Calculated properties

Compound	Space group	Method	Remark	Formation energy referenced to the Immm phases of TiV2Mn and HfV2Mn [meV atom⁻¹]
HfTi2V6Mn3	Immm, #71	AM05	doubtful: it includes the strain energy of another functional's geometry	3.527